KLiHg₂As₂ in P3̄m1, #164, temperature: 300 / scattering in proportion to the density of states in r²SCAN with spin-orbit coupling / Seebeck coefficient α (no doping, 300 K, 1/τ ∝ DOS) -92 uV/K